compound & symmetry & case & functional & remark & mean outward shift of the defect site's first shell of neighbours [Å] & largest shift of a host atom [Å] \\
\hline
HfSiC2 & Pmc21, orthorhombic & neutral V_Si, simulation box of 32 atoms & HSE06 & - & 0.010 & 1.165 \\
Mg5Au6Ga & C2/m & neutral Ga-on-Mg antisite (next to 8 Au, 2 Ga and 4 Mg), 24-atom cell & r²SCAN & - & -0.004 & 0.089 \\
MgLi2I4 & Cmmm, orthorhombic & neutral I_Mg, simulation box of 42 atoms & r²SCAN & - & 0.360 & 0.369 \\
ZrTiSi & P4/nmm & neutral Zr-on-Ti antisite, 24-atom cell & r²SCAN & - & 0.051 & 0.053 \\
YTi2Fe9 & R-3m & neutral Fe vacancy (12-fold site), 36-atom cell & r²SCAN & doubtful & 0.000 & 0.157 \\
Ag7MgBa2 & P-4m2, tetragonal & neutral Mg_Ag (site 4 of 5), simulation box of 30 atoms & r²SCAN & - & 0.100 & 0.325 \\
Al6Zn2Ni & P31m, trigonal & neutral V_Zn, simulation box of 27 atoms & r²SCAN & - & -0.067 & 0.096 \\
NiBa2Ge & R3m, rhombohedral & neutral V_Ge, simulation box of 28 atoms & r²SCAN & - & 0.370 & 0.370 \\
V2MoCr & P4/mmm & neutral V vacancy, 32-atom cell & r²SCAN & - & -0.025 & 0.113 \\
Rh2MoZr3 & P4/mmm, tetragonal & neutral V_Mo, simulation box of 24 atoms & r²SCAN & - & -0.013 & 0.079 \\
Rh2PdSb & I4/mmm & neutral Sb vacancy, 32-atom cell & r²SCAN & - & -0.094 & 0.195 \\
CdHgSTe & Pm & neutral Hg-on-Cd antisite (next to 2 S and 2 Te), 24-atom cell & r²SCAN & - & 0.021 & 0.055 \\
Bi2RuCaO8 & P2/m, monoclinic & neutral Ca_Bi, simulation box of 24 atoms & PBEsol & - & 0.062 & 0.241 \\
Bi2ZnSr & I4/mmm, tetragonal & neutral V_Sr, simulation box of 32 atoms & r²SCAN & - & -0.055 & 0.181 \\
hexagonal Na3P & P63/mmc, hexagonal & neutral V_Na (9-fold site), simulation box of 24 atoms & r²SCAN & - & -0.271 & 0.452 \\
Pb2CdSe2Te & P-3m1 & neutral Pb vacancy, 24-atom cell & r²SCAN & - & 0.045 & 0.171 \\
sigma-Ni2P2O7 & - & neutral V_P, simulation box of 44 atoms & r²SCAN & not the ground state & 0.210 & 0.359 \\
In3AlP3As & Pmm2 & neutral As vacancy, 32-atom cell & r²SCAN & - & -0.281 & 0.521 \\
V2Te3 & R-3c, rhombohedral & neutral Vac_V, simulation box of 30 atoms & r²SCAN & - & -0.035 & 0.094 \\
LiNa4I5 & R-3m, rhombohedral & neutral V_I (site 3 of 3), simulation box of 30 atoms & HSE06 & - & -0.020 & 0.179 \\
Ta3HfC2 & P63/mmc, hexagonal & neutral V_Ta (6-fold site), simulation box of 48 atoms & r²SCAN & - & 0.067 & 0.093 \\
ZnSe & R3m, rhombohedral & neutral V_Se (site 4 of 4), simulation box of 32 atoms & r²SCAN & - & -0.131 & 0.841 \\
In8P3As4Sb & R3m & neutral In vacancy (site 8 of 8), 48-atom cell & r²SCAN & - & -0.028 & 0.342 \\
W3TaSe7Te & P3m1, trigonal & neutral V_Se (site 6 of 7), simulation box of 48 atoms & r2SCAN+rVV10 & - & -0.080 & 0.115 \\
AlIn4PAs4 & Cm, monoclinic & neutral Al_In (site 4 of 4), simulation box of 30 atoms & r²SCAN & - & -0.146 & 0.149 \\
IrRuTaMg & F-43m, cubic & neutral Ta_Ru, simulation box of 32 atoms & r²SCAN & - & 0.054 & 0.063 \\
Pt2RhY & P4/mmm, tetragonal & neutral Pt_Y, simulation box of 32 atoms & r²SCAN & - & -0.084 & 0.107 \\
IrMg4Ca & Pmma, orthorhombic & neutral Ca_Ir, simulation box of 24 atoms & r²SCAN & - & 0.274 & 0.585 \\
PdAu12Ag3 & P4/mmm & neutral Ag-on-Au antisite (site 4 of 5), 32-atom cell & r²SCAN & - & -0.001 & 0.016 \\
AgPt5 & P4/mmm, tetragonal & neutral V_Ag, simulation box of 24 atoms & r²SCAN & - & -0.022 & 0.034 \\
ZnCd5Se6 & P1, triclinic & neutral V_Se (site 5 of 6), simulation box of 24 atoms & HSE06 & - & -0.225 & 0.693 \\
Al3GaInP5 & Cm, monoclinic & neutral V_P (site 4 of 5), simulation box of 30 atoms & r²SCAN & - & -0.156 & 0.424 \\